Formula	Space group	Case	Theory	Remark	Result	experiment
Ag6Si	C2/m	-	HSE06 hybrid DFT	-	volume 17.2 Å³ per atom	-
In2Ga2NSb3	P3m1	+3.6% shear strain between [11-20] and [0001]	PET-MAD-S 1.6 (machine-learned potential)	-	energy relative to the unstrained cell 2.402 meV/atom; shear stress 0.806 GPa	-
CsKScInCl6	#146	-	r2SCAN meta-GGA	-	static dielectric constant 11.9	-
NiCu2	#164	uniaxial [11-20] strain of +2.25%	MEAM (force field)	-	lowest optical phonon at the zone centre (negative if imaginary) 101.5 cm⁻¹	-
VMnAl2	#216	uniaxial [110] strain of -3%	DFT (PBEsol)	-	lowest optical phonon at the zone centre (negative if imaginary) 205.6 cm⁻¹	-
SrNbNiAs2	#119	-	HSE06 hybrid DFT	-	density of states within about 0.2 eV of the Fermi level 0.518 states/eV per atom	-
arsenopyrite-type iridium dinitride	-	uniaxial [100] strain of +1.5%	r2SCAN meta-GGA	-	volume 9.2 Å³ per atom	-
Rb2CuBr3Cl	#38	-	r2SCAN meta-GGA	not the ground state; doubtful	hole mass (harmonic mean over directions) 1.740 m_e	-
Hf2RhAl3	#166	-	r2SCAN meta-GGA	-	resistivity at 300 K 26.8 μΩ cm	-
Hf4CoSi	#97	fixed Ta4CoSi cell	WC	-	calculated band gap 0.00 eV	-
Be3Hg5S6Se2	P3m1	-	DFT (PBEsol)	-	lowest optical phonon at the zone centre (negative if imaginary) 10.78 cm⁻¹	-
Ni2In2SnSb	P-4m2	on the lattice of Au2In2SnSb	HISS	-	density of states within about 0.2 eV of the Fermi level 0.397 states/eV per atom	-
Ti3MgC	#221	-	LAK	-	volume 15.7 Å³ per atom	-
TiPdCoGa	#216	-	HSE06 hybrid DFT	without LO-TO splitting	highest zone-center phonon frequency 252 cm⁻¹	-
EuMn2Bi2	#164	-	DFT (PBEsol)	not the ground state; without LO-TO splitting	highest zone-center phonon frequency 175 cm⁻¹	-
Al5P2Sb3	Imm2	-	PET-MAD-S 1.6 (machine-learned potential)	without LO-TO splitting	highest zone-center phonon frequency 418 cm⁻¹	-
SrTa2Pt2	I4/mmm	-	MS1	doubtful: it includes the strain energy of another functional's geometry	formation energy -0.36 eV per atom	-
CdHg2ZnTeS3	#38	-	B1WC	-	calculated band gap 0.87 eV	-
Sr2NaO2Br	#166	-	DFT (PBEsol)	-	lowest optical phonon at the zone centre (negative if imaginary) 37.79 cm⁻¹; mean electronic relative permittivity 3.446; long-wavelength refractive index (mean over directions) 1.856; birefringence (extraordinary less ordinary index) -0.068	-
InGaPSb	#156	-3% equibiaxial strain in (0001)	PET-OMat-S (machine-learned potential)	-	energy relative to the unstrained cell 11.19 meV/atom; mean in-plane stress, positive in tension -2.135 GPa	-
D019 Fe3Ga	#194	-1.6% equibiaxial strain in (10-10)	DFT (PBEsol)	-	net magnetic moment 1.53 μB per atom	-
ordered Rb2Se0.5Te0.5	#166	-1.2% equibiaxial strain in (11-20)	DFT (PBEsol)	-	volume 45.3 Å³ per atom	-
CrB-type YGe	Cmcm	-1.6% biaxial strain in the (001) plane	rSCAN	-	density of states within about 0.2 eV of the Fermi level 0.481 states/eV per atom; mean Fermi velocity 4.749 10⁵ m/s; energy relative to the unstrained cell 6.840 meV/atom; mean in-plane stress, positive in tension -3.140 GPa	-
BaCo2F6	P-31m	+1.6% uniaxial strain along [11-20]	DFT (PBEsol)	-	lowest optical phonon at the zone centre (negative if imaginary) 73.40 cm⁻¹	-
Ga4Al2As3P3	#156	-	DFT (PBEsol)	-	mean electron effective mass 0.18 electron masses	-
RbSr2TaO5	Immm	-	r2SCAN+D3(BJ)-ATM	doubtful	hole mass (harmonic mean over directions) 2.778 m_e	-
Fr2MoAgI6	#225	-	HSE06 hybrid DFT	-	formation energy -0.96 eV per atom	-
ZnAg	R-3m	-	HSE06 hybrid DFT	-	density of states within about 0.2 eV of the Fermi level 0.239 states/eV per atom; mean Fermi velocity 13.76 10⁵ m/s	-
BaPt3Ge2	#191	-	DFT (PBEsol)	-	bulk modulus 120 GPa	-
ferroelectric orthorhombic hafnium(IV) oxide	-	uniaxial [100] strain of -0.5%	r2SCAN meta-GGA	-	lowest optical phonon at the zone centre (negative if imaginary) 122.4 cm⁻¹; mean lattice thermal conductivity at 300 K 12.08 W/(m K); mean lattice thermal conductivity at 300 K with a single isotope of each element 12.12 W/(m K)	unstrained HfO2 (phase not stated): thermal conductivity 1.7 W/(m K)
CaNiC2	#38	-	DFT (PBEsol)	-	formation energy -0.21 eV per atom	-
BaSr5SSe3Te2	#8	uniaxial [100] strain of -2.4%	HSE06 hybrid DFT	-	calculated band gap 2.59 eV	-